Calculated properties

## CaB$_{6}$ (Pm$\bar{3}$m, no. 221)
PET-OMAD-S (machine-learned potential) results
arithmetic mean of the Voigt and Reuss shear moduli: 73.54 GPa
E$_{VRH}$: 188.1 GPa
c$_{11}$: 403.9 GPa
c$_{12}$: 10.95 GPa
c$_{44}$: 32.60 GPa
ν$_{VRH}$: 0.279
expt.: Young's modulus = 452 GPa (CaB6 type)

## Ta$_{2}$NbN$_{3}$ (P$\bar{6}$, no. 174)
GGA-PBEsol results
arithmetic mean of the Voigt and Reuss shear moduli: 188.9 GPa
E$_{VRH}$: 473.1 GPa
c$_{11}$: 541.3 GPa
c$_{12}$: 220.8 GPa
c$_{13}$: 165.0 GPa
c$_{33}$: 682.6 GPa

## h-ScN
GGA-PBEsol results
arithmetic mean of the Voigt and Reuss shear moduli: 70.79 GPa
E$_{VRH}$: 186.7 GPa
ν$_{VRH}$: 0.319

## Ni$_{2}$GeSi (Pmm2, no. 25)
MACE-MPA-0 (machine-learned potential) results
remark: doubtful
arithmetic mean of the Voigt and Reuss shear moduli: 54.73 GPa
E$_{VRH}$: 147.1 GPa
c$_{11}$: 169.9 GPa
c$_{12}$: 145.2 GPa
c$_{13}$: 112.1 GPa
c$_{33}$: 384.6 GPa

## AlBN$_{2}$ (Cm, no. 8), -1% equibiaxial strain in (001)
rev-vdW-DF2 results
arithmetic mean of the Voigt and Reuss shear moduli: 94.33 GPa
E$_{VRH}$: 248.9 GPa
strain-induced change in total energy: 3.070 meV per atom
average in-plane normal stress (+ tensile, − compressive): -5.374 GPa
ν$_{VRH}$: 0.319

## Cu3Au-type NbIr$_{3}$
PET-MAD-S 1.6 (machine-learned potential) results
arithmetic mean of the Voigt and Reuss shear moduli: 199.0 GPa
E$_{VRH}$: 479.1 GPa
c$_{11}$: 474.7 GPa
c$_{12}$: 167.2 GPa
c$_{44}$: 236.4 GPa
ν$_{VRH}$: 0.204

## zinc-blende GaAs (F-43m), -3% biaxial strain in the (001) plane
GGA-PBEsol results
arithmetic mean of the Voigt and Reuss shear moduli: 43.38 GPa
E$_{VRH}$: 110.5 GPa
strain-induced change in total energy: 16.26 meV per atom
average in-plane normal stress (+ tensile, − compressive): -3.728 GPa
ν$_{VRH}$: 0.273
expt.: unstrained GaAs (F-43m): shear modulus = 46.6 GPa, Young's modulus = 116 GPa, Poisson's ratio = 0.23

## HfZrTi$_{2}$N$_{4}$ (P4mm, no. 99)
SevenNet-0 (machine-learned potential) results
arithmetic mean of the Voigt and Reuss shear moduli: 118.1 GPa
E$_{VRH}$: 313.2 GPa
c$_{11}$: 464.9 GPa
c$_{12}$: 284.0 GPa
c$_{13}$: 195.6 GPa
c$_{33}$: 436.8 GPa

## InF$_{3}$ (R$\bar{3}$c, no. 167)
GGA-PBEsol results
arithmetic mean of the Voigt and Reuss shear moduli: 20.51 GPa
E$_{VRH}$: 45.07 GPa
c$_{11}$: 38.42 GPa
c$_{12}$: -8.17 GPa
c$_{13}$: 21.02 GPa

## Ca$_{3}$BN$_{3}$ (P4/mmm, no. 123), -2.4% equibiaxial strain in (001)
GGA-PBEsol results
arithmetic mean of the Voigt and Reuss shear moduli: 32.73 GPa
E$_{VRH}$: 88.61 GPa
c$_{11}$: 206.5 GPa
c$_{12}$: 61.58 GPa
c$_{13}$: 57.98 GPa

## NaHg$_{2}$ (P6/mmm, no. 191)
PET-OMAD-S (machine-learned potential) results
arithmetic mean of the Voigt and Reuss shear moduli: 11.89 GPa
E$_{VRH}$: 31.75 GPa
c$_{11}$: 60.00 GPa
c$_{12}$: 33.85 GPa
c$_{13}$: 16.68 GPa
c$_{33}$: 43.74 GPa

## ZnCdS2 (P-4m2)
GGA-PBEsol results
arithmetic mean of the Voigt and Reuss shear moduli: 24.07 GPa
E$_{VRH}$: 64.79 GPa
largest normal-mode wavenumber at the simulation cell's Brillouin-zone center: 306.6 cm-1
ΔE$_{mix}$ vs. F$\bar{4}$3m ZnS and F$\bar{4}$3m CdS: 16.13 meV per atom
ν$_{VRH}$: 0.346
longitudinal wave speed c$_{L}$ in a polycrystal: 4.709 km/s

## Al$_{4}$P$_{3}$As (P$\bar{4}$m2, no. 115)
PET-MAD-S 1.6 (machine-learned potential) results
arithmetic mean of the Voigt and Reuss shear moduli: 45.73 GPa
E$_{VRH}$: 114.3 GPa
c$_{11}$: 145.8 GPa
c$_{12}$: 26.76 GPa
c$_{13}$: 55.91 GPa
c$_{33}$: 117.0 GPa

## fcc VH$_{2}$
PET-OMAD-S (machine-learned potential) results
arithmetic mean of the Voigt and Reuss shear moduli: 43.05 GPa
E$_{VRH}$: 118.9 GPa
c$_{11}$: 206.1 GPa
c$_{12}$: 147.2 GPa
c$_{44}$: 55.49 GPa
ν$_{VRH}$: 0.381

## NaInO$_{2}$ (R$\bar{3}$m, no. 166), +3.6% equibiaxial strain in (0001)
GGA-PBEsol results
arithmetic mean of the Voigt and Reuss shear moduli: 50.79 GPa
E$_{VRH}$: 125.4 GPa
c$_{11}$: 180.5 GPa
c$_{12}$: 55.78 GPa
c$_{13}$: 34.81 GPa

## WCu2Pt (P4/mmm)
PET-OMat-S (machine-learned potential) results
arithmetic mean of the Voigt and Reuss shear moduli: 36.62 GPa
E$_{VRH}$: 103.5 GPa
c$_{11}$: 269.5 GPa
c$_{12}$: 237.2 GPa
c$_{13}$: 174.8 GPa
c$_{33}$: 187.0 GPa